Measurements on CO2 (solid, Pa-3) find a density of 1.627 g/cm³ (143 K). According to HSE06+D3, carbon dioxide (CO2) in #136 has a density of 1.608 g/cm³, a mean distance to the nearest neighbour of 1.162 Å, a lattice constant c of 4.817 Å and a shortest distance from C to another atom of 1.162 Å. Measurements on unstrained BaSi2 (orthorhombic BaSi2 type, Pnma) find a density of 3.54 g/cm³. According to DFT-r2SCAN, SrSi2-type barium disilicide ((001) plane strained biaxially by -0.75%) has a density of 4.242 g/cm³, a mean distance to the nearest neighbour of 2.750 Å, a shortest distance from Si to its first shell of neighbours of 2.439 Å, a longest distance from Si to its first shell of neighbours of 2.445 Å and a strain normal to the (001) plane of 0.619 %. At the rev-vdW-DF2 level, W2VS3Se3 in #8 shows a density of 7.302 g/cm³, a mean distance to the nearest neighbour of 2.427 Å, a lattice constant a of 15.49 Å, a lattice constant b of 3.245 Å, a lattice constant c of 7.347 Å and a β of the conventional cell of 112.2 °. According to DFT-r2SCAN, LaRhIn4Si2 in #123 has a density of 7.077 g/cm³, a mean distance to the nearest neighbour of 2.696 Å, a lattice constant a of 4.550 Å, a lattice constant c of 8.581 Å and a mean distance from the In site to its 9 nearest neighbours of 2.995 Å.